[HSE06 ΔSCF on r²SCAN+rVV10 geometries] bare monoclinic HfO2(-111), F atom (in F5W; bonded to W, and to Hf of the surface; F-W 1.98 Å, F-surface Hf 2.17 Å) of the adsorbed product of the step WF6 → WF5* + F*, coverage 0.76 per nm² (remark: its lab check passed, but had no case like this; the product may have lower forms): E_B(F 1s) (adsorbate-free surface E_vac = 0, calibrated to one experimental line) = 691.09 eV